First-principles data

Within r2SCAN shifted to the HSE06 gap, BaPrNpO6 (P-31c, No. 163) is found to have a n(E ⊥ c) at 589 nm of 2.08 and a RI at 589 nm (along c) of 1.93.
K2BaPuF8 (I-4m2, No. 119) was studied in r2SCAN shifted to the HSE06 gap, where its n(E ⊥ c) at 589 nm equals 1.50 and its RI at 589 nm (along c) equals 1.51.